| formula | case | functional | remark | fluorine 1s ionisation energy referred to the adsorbate-free surface's vacuum level after calibration against a single measured line [eV] |
|---|---|---|---|---|
| HfO₂(1̄11) (monoclinic, clean surface) | F atom (bonded to Hf of the surface; accepting an H bond from O) of reacted HF (split into F (on Hf) and H (on O)), coverage 0.76 × 10¹⁴ cm⁻² | PBEsol ΔSCF on r2SCAN+rVV10 geometries | its lab check passed, but had no case like this; other products may be lower | 689.23 |
| hydroxylated α-Al₂O₃(0001) slab carrying 15.3 bridging OH groups per square nanometer of surface | F atom (in C5HF6O2, which has no bond to the surface; bonded to C; one of 6 alike) of reacted hexafluoroacetylacetone (enol) (split into C5HF6O2 (with no bond to the surface) and H (on O)), coverage 0.73 × 10¹⁴ cm⁻² | PBEsol ΔSCF on r2SCAN+rVV10 geometries | its lab check passed, but had no case like this; other products may be lower | 692.47 |